Simulation summary

GdCuAl3 in I4mm, 155Gd Mössbauer effect / r2SCAN / isomer shift against a source in SmPd3 (Gd) 0.56 mm/s / quadrupole coupling (Gd) 3.44 mm/s / field gradient Vzz (Gd) 7.82 ×10²¹ V/m² / field gradient's asymmetry (Gd) 0.01
KGdPdO3 in C2/m, 155Gd Mössbauer effect / r2SCAN / isomer shift against a source in SmPd3 (Gd) 0.55 mm/s / quadrupole coupling (Gd) -4.79 mm/s / field gradient Vzz (Gd) -10.9 ×10²¹ V/m² / field gradient's asymmetry (Gd) 0.64
GdRhPt in Imma, 155Gd Mössbauer effect / r2SCAN / isomer shift against a source in SmPd3 (Gd) 0.28 mm/s / quadrupole coupling (Gd) -0.09 mm/s / field gradient Vzz (Gd) -0.198 ×10²¹ V/m² / field gradient's asymmetry (Gd) 0.82
RaGdCuO2(BO3) in P4bm, 155Gd Mössbauer effect / r2SCAN / isomer shift against a source in SmPd3 (Gd) 0.57 mm/s / quadrupole coupling (Gd) 2.46 mm/s / field gradient Vzz (Gd) 5.60 ×10²¹ V/m² / field gradient's asymmetry (Gd) 0.01
GdHBrCl in P-3m1, 155Gd Mössbauer effect / r2SCAN+rVV10 / isomer shift against a source in SmPd3 (Gd) 0.60 mm/s / quadrupole coupling (Gd) 4.96 mm/s / field gradient Vzz (Gd) 11.3 ×10²¹ V/m² / field gradient's asymmetry (Gd) 0.00
GdCu6 in Pnma, 155Gd Mössbauer effect / r2SCAN / isomer shift against a source in SmPd3 (Gd) 0.32 mm/s / quadrupole coupling (Gd) 1.41 mm/s / field gradient Vzz (Gd) 3.20 ×10²¹ V/m² / field gradient's asymmetry (Gd) 0.15
Ba2GdPuO6 in Fm-3m, 155Gd Mössbauer effect / r2SCAN / isomer shift against a source in SmPd3 (Gd) 0.42 mm/s / quadrupole coupling (Gd) 0.00 mm/s
K3Gd(C2O4)3·3H2O in P-1, 155Gd Mössbauer effect / r2SCAN+rVV10 / isomer shift against a source in SmPd3 (Gd) 0.59 mm/s / quadrupole coupling (Gd) 1.08 mm/s / field gradient Vzz (Gd) 2.46 ×10²¹ V/m² / field gradient's asymmetry (Gd) 0.86
GdYAg2O4 in P-3m1, 155Gd Mössbauer effect / r2SCAN / isomer shift against a source in SmPd3 (Gd) 0.51 mm/s / quadrupole coupling (Gd) 9.95 mm/s / field gradient Vzz (Gd) 22.6 ×10²¹ V/m² / field gradient's asymmetry (Gd) 0.00
Gd3Ag3GeSi2 in P-62m, 155Gd Mössbauer effect / r2SCAN / isomer shift against a source in SmPd3 (Gd) 0.46 mm/s / field gradient's asymmetry (Gd) 0.39
LaGdOs2P2O2 in P4mm, 155Gd Mössbauer spectrum / r2SCAN / isomer shift against a source in SmPd3 (Gd) 0.54 mm/s / quadrupole coupling (Gd) 5.03 mm/s / field gradient Vzz (Gd) 11.4 ×10²¹ V/m² / field gradient's asymmetry (Gd) 0.00
FrGdTe2 in R-3m, 155Gd Mössbauer effect / r2SCAN+rVV10 / isomer shift against a source in SmPd3 (Gd) 0.54 mm/s / quadrupole coupling (Gd) 0.54 mm/s / field gradient Vzz (Gd) 1.23 ×10²¹ V/m² / field gradient's asymmetry (Gd) 0.05
Na3GdMn3O3(AsO4)3 in P6_3/m, 155Gd Mössbauer effect / r2SCAN / isomer shift against a source in SmPd3 (Gd) 0.64 mm/s / quadrupole coupling (Gd) 4.12 mm/s / field gradient Vzz (Gd) 9.36 ×10²¹ V/m² / field gradient's asymmetry (Gd) 0.00
BaGdAuSe3 in Cmcm, 155Gd Mössbauer spectrum / r2SCAN+rVV10 / isomer shift against a source in SmPd3 (Gd) 0.59 mm/s / quadrupole coupling (Gd) 2.32 mm/s / field gradient Vzz (Gd) 5.27 ×10²¹ V/m² / field gradient's asymmetry (Gd) 0.49
RbK2Gd(AsO4)2 in P-3m1, 155Gd Mössbauer effect / r2SCAN / isomer shift against a source in SmPd3 (Gd) 0.55 mm/s / quadrupole coupling (Gd) 0.81 mm/s / field gradient Vzz (Gd) 1.84 ×10²¹ V/m² / field gradient's asymmetry (Gd) 0.00
GdSF (gadolinium sulfofluoride) in P4/nmm, 155Gd Mössbauer effect / r2SCAN / isomer shift against a source in SmPd3 (Gd) 0.61 mm/s / quadrupole coupling (Gd) 1.50 mm/s / field gradient Vzz (Gd) 3.41 ×10²¹ V/m² / field gradient's asymmetry (Gd) 0.01
Ca2GdTaO6 in Pc, 155Gd Mössbauer effect / r2SCAN / isomer shift against a source in SmPd3 (Gd) 0.54 mm/s / quadrupole coupling (Gd) -8.14 mm/s / field gradient Vzz (Gd) -18.5 ×10²¹ V/m² / field gradient's asymmetry (Gd) 0.96
Gd3BiSn4O14 in R-3m, 155Gd Mössbauer effect / r2SCAN / isomer shift against a source in SmPd3 (Gd) 0.57 mm/s / quadrupole coupling (Gd) -8.65 mm/s / field gradient Vzz (Gd) -19.6 ×10²¹ V/m² / field gradient's asymmetry (Gd) 0.09
GdFeB4 in Pbam, 155Gd Mössbauer effect / r2SCAN / isomer shift against a source in SmPd3 (Gd) 0.48 mm/s / quadrupole coupling (Gd) -1.64 mm/s / field gradient Vzz (Gd) -3.73 ×10²¹ V/m² / field gradient's asymmetry (Gd) 0.05
La2GdMg3Rh2Pt in Amm2, 155Gd Mössbauer spectrum / r2SCAN / isomer shift against a source in SmPd3 (Gd) 0.17 mm/s / quadrupole coupling (Gd) -1.53 mm/s / field gradient Vzz (Gd) -3.48 ×10²¹ V/m² / field gradient's asymmetry (Gd) 0.09
CaGdNi2Zn in Imm2, 155Gd Mössbauer effect / r2SCAN / isomer shift against a source in SmPd3 (Gd) 0.09 mm/s / quadrupole coupling (Gd) 5.45 mm/s / field gradient Vzz (Gd) 12.4 ×10²¹ V/m² / field gradient's asymmetry (Gd) 0.42
Gd2AlGe2 in C2/c, 155Gd Mössbauer effect / r2SCAN / isomer shift against a source in SmPd3 (Gd) 0.51 mm/s / quadrupole coupling (Gd) -1.22 mm/s / field gradient Vzz (Gd) -2.77 ×10²¹ V/m² / field gradient's asymmetry (Gd) 0.70
GdNbO4 (gadolinium orthoniobate) in P2/c, 155Gd Mössbauer effect / r2SCAN / isomer shift against a source in SmPd3 (Gd) 0.57 mm/s / quadrupole coupling (Gd) -2.94 mm/s / field gradient Vzz (Gd) -6.69 ×10²¹ V/m² / field gradient's asymmetry (Gd) 0.69
GdBiF6 in Amm2, 155Gd Mössbauer effect / r2SCAN / isomer shift against a source in SmPd3 (Gd) 0.64 mm/s / quadrupole coupling (Gd) 5.24 mm/s / field gradient Vzz (Gd) 11.9 ×10²¹ V/m² / field gradient's asymmetry (Gd) 0.42